DFT results

r2SCAN on r2SCAN+rVV10 geometries predicts that a Hf atom (in C12H35HfN4; bonded to 4 N, and to O of the surface) of reacted Hf(NEtMe)4 (turned into C12H35HfN4 (with H3 from the slab, on O)) on O-terminated TiN(111) (1 ML of O on the sites of the next N layer, with H on one third of the O atoms) (coverage 0.62 per nm²) (remark: an idealized termination; other products may be lower) has a net Bader charge of the hafnium atom in the ground state of 2.46 e, a Bader atomic charge q(Hf) in the core-hole final state, hole charge counted of 2.20 e and an adsorbate Bader electron gain in the core-hole state (overstates charge transfer) of 1.06.
DFT-r2SCAN predicts that a Hf atom (bonded to 5 O at 2.03 to 2.29 Å and 1 N at 2.14 Å; bonded to the added N; 3.0 Å into the amorphous HfO2 from the electrode's outer plane) at N on O's site (2.1 Å into the amorphous HfO2 from the electrode's outer plane) in a stack of TaN(001)/a-HfO2/TaN(001) stack with 4.8 extra O atoms per nm² (remark: one small model of the interface; the stack has a lower, rebuilt form; includes a wider rearrangement of the stack) has a ground-state net Bader charge on the hafnium atom of 2.67 e and an electron gain on the core-hole atom in bands within about 1 eV of the Fermi level of 0.33.
r2SCAN on r2SCAN+rVV10 geometries predicts that a Hf atom (bonded to 4 O, and to 2 O of the surface) of intact adsorbed Hf(OtBu)4 on amorphous Al2O3 with 7.2 OH per nm² (coverage 0.45 per nm²) (remark: one small patch, and a learned potential made the glass; the surface is metastable, as it has a lower form; partly dissociated, with a bond stretched by over 18%; a bond of the surface opens) has a net Bader charge of the hafnium atom in the ground state of 2.63 e, a Bader atomic charge q(Hf) in the core-hole final state, hole charge counted of 2.76 e and an adsorbate Bader electron gain in the core-hole state (overstates charge transfer) of 0.18.
r2SCAN on r2SCAN+rVV10 geometries gives a surface Hf atom (bonded to 6 O, and to N of the adsorbate; 1.0 Å below the adsorbate-free surface's top heavy atom) beside intact adsorbed HfCp(NMe2)3 on hydroxylated monoclinic HfO2(001), with 7.6 bridging OH per nm² (coverage 0.95 per nm²) (remark: partly dissociated, with a bond stretched by over 18%; at best metastable, as a reacted form is lower) a net Bader charge of the hafnium atom in the ground state of 2.62 e and a Bader atomic charge q(Hf) in the core-hole final state, hole charge counted of 2.74 e.